Calculated properties

* Ca single atom + 2 V_S (adjacent, both top layer) in free-standing 1H-WS<sub>2</sub> monolayer, where it lands from above: r2SCAN+rVV10 (remark: this method missed its lab check) h above the central plane of the sheet 2.58 Å
* one Zn adatom on defective free-standing monolayer 1T-PtSe<sub>2</sub> (one Pt vacancy), where it lands from below: r2SCAN+rVV10 (remark: this method missed its lab check) h above the central plane of the sheet -0.74 Å
* single Pb atom on freestanding 1T-HfS<sub>2</sub> monolayer with one S vacancy in the top S layer, where it lands from below: r2SCAN+rVV10 (remark: this method missed its lab check) h above the central plane of the sheet -3.18 Å
* Pb single atom + 2 V_Se (adjacent, both top layer) in free-standing 1H-WSe<sub>2</sub> monolayer, where it lands from below: r2SCAN+rVV10 (remark: this method missed its lab check) h above the central plane of the sheet -3.99 Å